Computed values

compound & system & method & remark & common logarithm of the rate constant of the back reaction in s⁻¹ per site, at 300 °C and unit coverages & log10 of the reactive sticking probability at 300 °C, assuming no blocking by the layer \\
\hline
splitting of surface-bound O$_{3}$ into surface-bound O$_{2}$ and O on the iridium (111) surface already carrying 1.2 ethylcyclopentadienyl ligands per square nanometer & 1.61 nm² cell & harmonic transition-state theory on optB88-vdW//rev-vdW-DF2 & the same calculation in rev-vdW-DF2 missed its lab check on clean surfaces' barriers; no saddle, as the path falls straight to the products & -5.2 & 0.0 \\